Computed values

CuAsTe3 (Cmc21) | DFT-PBEsol | enthalpy of formation 0.0 eV/atom